DFT results

When Gd2Si2O7 (P41212) is calculated with r2SCAN meta-GGA, the density is 5.79 g/cm³, the energy above competing phases is 12 meV/atom and the cohesive energy is 6.82 eV/atom. When Gd2Si2O7 (phase not stated) is measured, the density is 5.34 g/cm³.